1. alpha-cristobalite SiO₂ (101) surface carrying 4.9 × 10¹⁴ single silanols/cm², band of the C-H stretch of CH3 bonded to N (one mode per cell) at the reacting site after the step Hf-O-H* + SiH(NMe2)3 → Hf-O-SiH(NMe2)2* + HNMe2 (earlier: HfCl4 binds at O-H and loses Cl as HCl, then H2O replaces the grafted group's Cl with OH, releasing HCl (three times)), 1.6 nm² cell: rev-vdW-DF2 (remark: such values missed their lab check in r2SCAN+rVV10; the product may have lower forms) ν̃_harm 2956 cm-1